DFT results

1. Nd₂Te₃O₁₂ [No. 15]: r²SCAN formation energy -1.82 eV per atom
2. Y₃SbO₆ [No. 15]: HSE formation energy -3.00 eV per atom
3. PdPt₅ [No. 164]: r²SCAN density 19.66 g/cm³, energy above competing phases 17 meV/atom, cohesive energy 5.42 eV/atom, states at Fermi level 1.65 per eV per atom
4. HfTi₄N₄ [No. 87]: r²SCAN shear modulus 141 GPa, Young's modulus 355 GPa
5. Pt₂RhSi [No. 63]: r²SCAN magnetic moment 0.00 μB per atom
6. corundum-type Mg₄Ta₂O₉(10-12) slab [No. 165]: G₀W₀@r2SCAN, with the vacuum from r2SCAN ionisation energy by G0W0 8.90 eV, electron affinity by G0W0 1.95 eV
7. Ga2SbAs [Pna21]: r2SCAN+rVV10 density 5.52 g/cm³, energy above competing phases 26 meV/atom, cohesive energy 3.28 eV/atom
8. Zn₂PtO₄(110) slab [No. 91]: r²SCAN surface energy 1.46 J/m²
9. Ba4W3O12 [R-3m], (0001) surface: r²SCAN adsorption energy of whole H2 in r2SCAN -0.10 eV
10. BaAlAsO [No. 63]: r²SCAN volume 21.0 Å³ per atom
11. CuRhTe₂ [No. 164], non-spin-polarized: r2SCAN+D4 density 8.35 g/cm³, states at Fermi level 0.464 per eV per atom
12. LiRuAl₂(111) slab [No. 225]: r²SCAN surface energy 1.37 J/m²
13. LaPt₅(10-11) slab [No. 191]: the study of adsorption in the RPA (on RPBE's orbitals and structures) energy of CO on one atom less that at its best other site, in the RPA 0.01 eV
14. Zr₂GeO₆ [No. 13]: r²SCAN shear modulus 78 GPa, Young's modulus 206 GPa
15. Mg₆Ti₉N₁₆ [No. 12]: r²SCAN density 4.28 g/cm³, cohesive energy 5.73 eV/atom
16. Y₂NS(10-14) slab [No. 166]: r²SCAN surface energy 0.89 J/m²